First-principles data

At the PBE level, cubic ruthenium ditelluride (remark: doubtful) shows a heat of formation of -0.31 eV atom⁻¹. In experiments on it, the formation enthalpy is -179 kJ/mol (pyrite type, 298 K).

According to LDA, CrLi₂O₃ (space group Cc, #9) (remark: doubtful: it includes the strain energy of another functional's geometry) has a heat of formation of -2.40 eV atom⁻¹.

According to PBEsol, GeSiCSn (space group R3m, #160) has a heat of formation of 0.37 eV atom⁻¹.

At the rSCAN level, V₂NbTaTi₂N₆ (space group C2, #5) (remark: doubtful: it includes the strain energy of another functional's geometry) shows a heat of formation of -1.41 eV atom⁻¹.

According to PBE, SnZrSi₂O₈ (space group P1, #1) has a heat of formation of -2.52 eV atom⁻¹.

According to LDA, Na3As-type sodium antimonide (remark: doubtful: it includes the strain energy of another functional's geometry) has a heat of formation of -0.44 eV atom⁻¹. Measurements on it find a formation enthalpy of -197.6 kJ/mol.

According to SCAN, AlGaO₃ (space group Cm, #8) (remark: doubtful: it includes the strain energy of another functional's geometry) has a heat of formation of -2.74 eV atom⁻¹.

According to LDA, MoWN₂ (space group P3m1, #156) has a heat of formation of -0.44 eV atom⁻¹.

According to PET-OMat-S+D3(BJ) (machine-learned potential), W2MoS4Se2 (space group Cm) has a heat of formation of -0.85 eV atom⁻¹.

At the WC level, Tl₉ScYLa (space group P3m1, #156) (remark: doubtful: it includes the strain energy of another functional's geometry) shows a heat of formation of -0.30 eV atom⁻¹.

According to PBE, HfZr3O8 (space group I-42m) has a heat of formation of -3.45 eV atom⁻¹.

According to r²SCAN, Ni8Ge5Si3 (space group Pm) has a heat of formation of -0.33 eV atom⁻¹.

At the WC level, NbTaScYO₈ (space group P2, #3) (remark: doubtful: it includes the strain energy of another functional's geometry) shows a heat of formation of -3.24 eV atom⁻¹.

At the PBE level, PdSeS (space group Pca2₁, #29) (remark: doubtful: it includes the strain energy of another functional's geometry) shows a heat of formation of -0.22 eV atom⁻¹.

According to PET-MAD-S 1.6 (machine-learned potential), AlAgKF₅ (space group Pmmm, #47) has a heat of formation of -3.01 eV atom⁻¹.

According to PBE, Mo₂WS₃Se₃ (space group Cm, #8) (remark: doubtful: it includes the strain energy of another functional's geometry) has a heat of formation of -0.75 eV atom⁻¹.